Simulation summary

According to WC, the (110) face of N₂Si (Pa3̄, #205) (film 9.4 angstroms in thickness) has a calculated E_g^dir of 0.945 eV.